| Formula | System | Functional | Remark | a_iso(¹¹⁵In) [MHz] | Smallest-magnitude principal value of the ¹¹⁵In hyperfine tensor [MHz] | Principal ¹¹⁵In hyperfine coupling constant of intermediate magnitude [MHz] | Strongest principal hyperfine coupling to the indium-115 nucleus [MHz] |
|---|---|---|---|---|---|---|---|
| a-InGaZnO4 | In atom (neighbours O at 2.05, 2.07, 2.13, 2.15 and 2.20 Å; nearest metal Zn at 3.03 Å; 4.75 Å from the defect) at an O vacancy (charge +1; the missing O was bonded to 2 In and 2 Zn; nearest metals In at 2.1 Å, Zn at 2.4 Å, In at 2.4 Å, Zn at 2.8 Å and Zn at 3.8 Å) | r2SCAN meta-GGA | not checked against measurements; a learned potential made the glass; it may ionize in a larger cell; this method's Ga and In couplings were 30 to 70% too small in two measured radicals; the isotropic part lacks core polarization; this form is never the stable one in HSE06 | 201 | 199 | 200 | 203 |